Computed values

* tetragonal CoFe3 [No. 129]: r2SCAN ρλ along the worst axis 12.3 ×10⁻¹⁶ Ω m², current spin polarisation P 72 %
* La6IrPt2Br3 [C2/m]: r2SCAN+rVV10 ρλ along the worst axis 111 ×10⁻¹⁶ Ω m²
* orthorhombic Au10LaSr [No. 47]: r2SCAN ρλ along the worst axis 25.5 ×10⁻¹⁶ Ω m²
* monoclinic VTiSe4 [No. 10]: r2SCAN+rVV10 ρλ along the worst axis 152 ×10⁻¹⁶ Ω m², current spin polarisation P -8 %
* orthorhombic Ga2ZnIr2NiZr3 [No. 38]: r2SCAN ρλ along the worst axis 37.8 ×10⁻¹⁶ Ω m²
* Ba5Au5Zn2 [C2/m]: r2SCAN ρλ along the worst axis 28.4 ×10⁻¹⁶ Ω m²
* V2FeRh [Pmma]: r2SCAN ρλ along the worst axis 90.7 ×10⁻¹⁶ Ω m²
* V4ZnGaC2 [P-6m2]: r2SCAN ρλ along the worst axis 46.8 ×10⁻¹⁶ Ω m²
* rhombohedral Ti8C4N [No. 166]: r2SCAN ρλ along the worst axis 42.1 ×10⁻¹⁶ Ω m²
* tetragonal Cu4Ta5Ge4 [No. 87]: r2SCAN ρλ along the worst axis 35.7 ×10⁻¹⁶ Ω m²
* Hf4SbAsP2 [P-6m2]: r2SCAN ρλ along the worst axis 69.2 ×10⁻¹⁶ Ω m²
* triclinic AlMo2Si3 [No. 1]: r2SCAN ρλ along the worst axis 42.6 ×10⁻¹⁶ Ω m²
* monoclinic SnUIn2Te4 [No. 10]: r2SCAN+rVV10 ρλ along the worst axis 87.9 ×10⁻¹⁶ Ω m²
* orthorhombic Ga3Co2La [No. 63]: r2SCAN ρλ along the worst axis 54.6 ×10⁻¹⁶ Ω m²
* monoclinic AgPd2Mg8 [No. 12]: r2SCAN ρλ along the worst axis 16.2 ×10⁻¹⁶ Ω m²
* tetragonal Ni15VSi4 [No. 123]: r2SCAN ρλ along the worst axis 84.5 ×10⁻¹⁶ Ω m²